Calculated properties

According to DFT-r2SCAN, CaLa2Ni6 in P6/mmm has a compression modulus of 89 GPa.

At the r2SCAN+rVV10 level, monoclinic RbAcSiSe4 in P21/m, monoclinic shows an electric field gradient Vzz at Rb of 2.23 ×10²¹ V/m², an EFG asymmetry parameter η at the Rb site of 0.87, a modulus of the rubidium nuclear quadrupole coupling e²Qq/h of 7.19 MHz, a highest nuclear quadrupole resonance frequency of rubidium of 4.02 MHz, an electric field gradient Vzz at Ac of -17.5 ×10²¹ V/m² and an EFG asymmetry parameter η at the Ac site of 0.72.